{"formula": "hydroxylated monoclinic HfO2(-111), with 2.3 terminal OH and 2.3 bridging OH per nm²", "case": "etch step *Hf + *OH + HBr(g) → *Hf-Br + H2O(g) (HBr turning OH into H2O), 1.31 nm² cell", "xc": "RPBE//r2SCAN+rVV10", "remark": "not checked against measurements", "pre-reaction adsorption energy, negative for a bound state [eV]": 0.04, "net reaction energy including product desorption, relative to the separated reactants [eV]": -0.46, "reaction energy before product desorption, relative to the separated reactants [eV]": -0.94, "desorption energy of the volatile product [eV]": 0.48}
{"formula": "gaseous C2H3⁻", "case": "singlet, anion of: vinyl radical", "xc": "ωB97X-D3(BJ)", "zero-point energy EZP [eV]": 0.981, "lowest harmonic vibrational frequency [cm⁻¹]": 878, "highest harmonic vibrational frequency [cm⁻¹]": 3005}
{"formula": "AlMeCl2 adsorbed on Ru(0001), with a full layer of H in fcc hollows", "case": "undissociated, 0.99 molecules/nm²", "xc": "rev-vdW-DF2", "remark": "not checked against measurements; counts from the monomer, though the vapour can be largely dimers", "adsorption energy E_ads (negative = exothermic) [eV]": -0.50}
{"formula": "intermediate in the aqueous cleavage of the Al-N bond of [Al(OH)3-NH2]⁻ (a cluster model of AlN in an alkali) by H3PO4", "case": "3 further explicit waters, etchant at 1 mol/L, a path on which the metal first binds the new group; at this point: with the bond whole and a new group other than water on the metal", "xc": "ωB97M-V/SMD//B3LYP-D4", "bond order (Wiberg) of the Al–N linkage to the departing fragment": 0.34, "partial charge on the central Al from IAO population analysis [e]": 1.47, "charge of the departing N atom in the intrinsic atomic orbital basis [e]": -0.80}